DFT results

[DFT (LDA)] polar orthorhombic (Pca21) ZrO2 with Ca on 3.12% of the cation sites and compensating vacancies on 1.56% of the O sites, (001) film at +1% biaxial strain, one quasi-random Zr31CaO63 cell, uniform polarization reversal with the polar and spacer layers swapping roles (remark: the same calculation in r2SCAN+rVV10 missed its lab check; real films switch at far lower fields): intrinsic Ec from the steepest slope of the path (forward) = 7.7 MV/cm, intrinsic switching field from the maximum slope of the energy path, backward = 7.0 MV/cm
[ωB97M-V//ωB97X-D3(BJ)] gas-phase dissociative electron attachment e⁻ + HfF(NMe2)3 → Hf(NMe2)3⁻ + F (remark: not checked against measurements): reaction threshold energy from thermochemistry at 0 K = 7.03 eV
[LAK on r2SCAN geometries] silicon (space group Fd-3m) substitutionally doped with carbon to 7.7×10²⁰ atoms/cm³ (1.56 atomic percent), periodic charge-neutral doping, pristine r2SCAN lattice constants, SOC not included (remark: not checked against measurements): calculated EC − EV of the undoped host = 1.137 eV, calculated Eg between filled and empty bands (doped supercell, sampled k-points) = 1.129 eV
[rev-vdW-DF2] the reaction cyclo[C(C(CH2)2)CH(O)CHC(CH2)CHCH]* → cyclo[C(C(CH2)2)CH(O)CHC(CH)CHCH]* + H* on Ru(0001) (remark: this method missed its lab check): activation barrier relative to the adsorbed reactant = 1.01 eV